Calculated properties

Formula, System, Functional, Remark, Shortest bond from adsorbate C to surface Ga [Å], Shortest bond from adsorbate O to surface Ga [Å], Shortest bond from adsorbate C to surface O [Å], Largest change in C-O bond length on adsorption [Å]
CO adsorbate on a bare β-Ga2O3(010) slab, "molecular adsorbate, areal density 0.73 nm⁻²", r2SCAN+rVV10, "the surface is metastable, as it has a lower form; a bond of the surface opens", 2.02, 1.94, 1.29, 0.143